At the RPBE//rev-vdW-DF2 level, Mo(C<sub>2</sub>H<sub>4</sub>)Cl<sub>3</sub>_ads on molybdenum (110) (remark: the same calculation in rev-vdW-DF2 missed its lab check) shows a formation energy (against Mo(s), CH4(g), HCl(g) and H2(g)) of -1.38 eV.

According to HISS, N-doped amorphous In-Zn-O (one N_O, In:Zn = 2:1) (at an O site originally bonded to In at 2.10 Å, In at 2.18 Å, In at 2.26 Å, In at 2.26 Å, Fermi level at the conduction band minimum, against ½N2 and ½O2) (remark: a learned potential made the glass; not checked against measurements, and a related check on crystals missed; one site in one model) has a formation energy (charge +1) of 5.36 eV and a formation energy (charge -1) of 4.34 eV.

According to r2SCAN+rVV10//rev-vdW-DF2, CH<sub>3</sub>NC(CH<sub>2</sub>)NCH_ads on ruthenium (10-11) (remark: the same calculation in rev-vdW-DF2 missed its lab check) has a formation energy (against CH4(g), NH3(g) and H2(g)) of 3.77 eV.

At the r2SCAN+rVV10//rev-vdW-DF2 level, Al(CH3CH(CH2)CH3)Cl adsorbed on Al-terminated RuAl(100) (remark: the same calculation in rev-vdW-DF2 missed its lab check) shows a formation energy (against Al(s), CH4(g), HCl(g) and H2(g)) of 0.75 eV.

At the rev-vdW-DF2 level, surface-bound B2 on silicon-terminated NiSi<sub>2</sub>(111) (remark: this method missed its lab check) shows a formation energy (against BH3(g) and H2(g)) of -0.05 eV.

According to r2SCAN+rVV10//rev-vdW-DF2, atomic C adsorbed on Si-terminated hexagonal MoSi2(10-11) (remark: the same calculation in rev-vdW-DF2 missed its lab check) has a formation energy (against CH4(g) and H2(g)) of 1.67 eV.

At the r2SCAN+rVV10//rev-vdW-DF2 level, SiHCl<sub>2</sub> on Ni/Si-terminated NiSi(111) with preadsorbed Cp (1.9 nm⁻²) (1.54 nm² cell) (remark: the same calculation in rev-vdW-DF2 missed its lab check on clean surfaces) shows a formation energy (against HCl(g), SiH4(g) and H2(g)) of -2.98 eV.

At the r²SCAN level, O_i in a-In-Ga-O (In:Ga = 1:2) (at a site where it rests at charge 0 as a peroxide ion, with O bonded to Ga at 1.90 Å, Ga at 2.05 Å, and O bonded to Ga at 1.97 Å, Ga at 2.01 Å, Fermi level at the conduction band minimum, against ½O2) (remark: a learned potential made the glass; not checked against measurements, and a related check on crystals missed; a single hole may be bound too weakly; one site in one model) shows a formation energy (charge -1) of 0.20 eV.

At the HSE06 (relaxed in HSE06) level, a single H2O inserted into amorphous In-Ga-Zn oxide (1:1:2 cation ratio) as an intact molecule or an OH pair (at a site beside a void where it rests at charge 0 as two hydroxyls, with O bonded to Ga at 1.85 Å, Zn at 2.07 Å, and O bonded to Zn at 2.03 Å, In at 2.19 Å, Zn at 2.44 Å, Fermi level at the conduction band minimum, against water vapour) (remark: a learned potential made the glass; not checked against measurements, and a related check on crystals missed; without dispersion; one site in one model) shows a formation energy (charge 0) of -1.00 eV.

According to HISS, a-InGaZnO (In:Ga:Zn = 2:1:2) with one O atom replaced by F (at an O site originally bonded to Zn at 2.01 Å, In at 2.08 Å, In at 2.19 Å, In at 2.24 Å, Fermi level at the conduction band minimum, against ½F2 and ½O2) (remark: a learned potential made the glass; not checked against measurements; one site in one model; the ion has left its site, so it's more like an interstitial near a neutral vacancy) has a formation energy (charge -1) of 0.14 eV.

According to RPBE//rev-vdW-DF2, CCCHCCF2 adsorbed on Al-terminated θ-CuAl2(001) (remark: the same calculation in rev-vdW-DF2 missed its lab check) has a formation energy (against CH4(g), HF(g) and H2(g)) of 9.69 eV.

According to r2SCAN+rVV10//rev-vdW-DF2, RhCp(CO) adsorbed on Al/Rh-terminated RhAl(110) (remark: the same calculation in rev-vdW-DF2 missed its lab check) has a formation energy (against Rh(s), CH4(g), H2O(g) and H2(g)) of 6.72 eV.

At the HISS level, a-InGaZnO (In:Ga:Zn = 1:3:2) with one O atom replaced by N (at an O site originally bonded to Ga at 1.82 Å, Zn at 1.99 Å, Zn at 2.00 Å, Zn at 2.02 Å, Fermi level at the conduction band minimum, against ½N2 and ½O2) (remark: a learned potential made the glass; not checked against measurements, and a related check on crystals missed; one site in one model) shows a formation energy (charge +1) of 6.84 eV and a formation energy (charge -1) of 3.60 eV.

At the optB88-vdW//rev-vdW-DF2 level, [Al(N(CH<sub>3</sub>)<sub>2</sub>)3Br] adsorbed on the Al<sub>3</sub>Sc(111) slab with both Al and Sc in its terminating layer (remark: the same calculation in rev-vdW-DF2 missed its lab check) shows a formation energy (against Al(s), HBr(g), CH4(g), NH3(g) and H2(g)) of 0.63 eV.

At the RPBE//rev-vdW-DF2 level, CH<sub>3</sub>NCH adsorbed on TiN(100) exposing both N and Ti atoms (remark: the same calculation in rev-vdW-DF2 missed its lab check) shows a formation energy (against CH4(g), NH3(g) and H2(g)) of 3.39 eV.

According to rev-vdW-DF2, Ta(NH<sub>3</sub>)F<sub>4</sub> adsorbed on the N termination of epsilon-TaN(10-11) (remark: this method missed its lab check) has a formation energy (against Ta(s), HF(g), NH3(g) and H2(g)) of -8.44 eV.